DFT results

PBEsol run on FeCo2InN (P4/mmm) (remark: without LO-TO splitting) finished: highest Γ-point phonon frequency = 516 1/cm
SevenNet-0 (machine-learned potential) run on Ni8Sn3 (C2/m) (remark: without LO-TO splitting) finished: highest Γ-point phonon frequency = 215 1/cm
PET-OMat-S (machine-learned potential) run on NiCo2Al3 (I4/mmm) (remark: without LO-TO splitting) finished: highest Γ-point phonon frequency = 371 1/cm
MACE-MPA-0 (machine-learned potential) run on Sn5Ge2Pb3 (R3m) (remark: without LO-TO splitting) finished: highest Γ-point phonon frequency = 180 1/cm